Crystal, Space group, Theory, Volume [Å³ per atom]
Ba3SbO, Pm-3m, r2SCAN+rVV10, 31